{"compound": "reaction 2 NiCp2(g) + SiCl4(g) + 4 H2(g) → Ni2Si(s) + 4 CpH(g) + 4 HCl(g)", "method": "CCSD(T) with measured sublimation enthalpies and rev-vdW-DF2's formation energy of the solid", "reaction enthalpy ΔH at T = 298 K [eV]": 0.98}
{"compound": "SiCl₄ on amorphous SiO₂ (4.1 F per nm²)", "system": "not dissociated, surface concentration 0.69E14 cm-2", "method": "r2SCAN+rVV10", "remark": "one small patch, and a learned potential made the glass; the surface is metastable, as it has a lower form", "E_def,surf [eV]": 0.01, "distortion energy of the adsorbate, E_dist,ads [eV]": 0.00, "interaction energy of the deformed adsorbate and surface [eV]": -0.51, "nonlocal dispersion contribution to the adsorption energy [eV]": -0.37, "zero-point vibrational energy difference upon adsorption [eV]": 0.02, "highest-frequency harmonic mode of the adsorbate [cm^-1]": 620}
{"compound": "a free-standing (10-10) film of 2 cation layers cut from hexagonal (P-3m1) La2O3", "system": "indexed on a 3.9 × 3.9 × 6.1 Å cell, bare", "method": "HSE06 on r2SCAN+rVV10 geometries", "remark": "this method missed its lab check; it may have no barrier to the lower form; only metastable; the k-mesh can miss a band edge", "bulk-referenced ionization potential (average of the two surfaces) [eV]": 6.63}
{"compound": "m-phase ZrO₂ (P21/c), Mo dopant at 6.25% of cation sites, compensating cation vacancies at 3.12% of cation sites", "system": "zero external stress, random alloy modelled by one Zr₂₉Mo₂O₆₄ SQS", "method": "HSE06", "remark": "not checked against measurements", "smallest pseudocubic lattice constant [angstrom]": 5.144, "median of the three pseudocubic lattice parameters [angstrom]": 5.190, "longest cell edge in the pseudocubic setting [angstrom]": 5.301}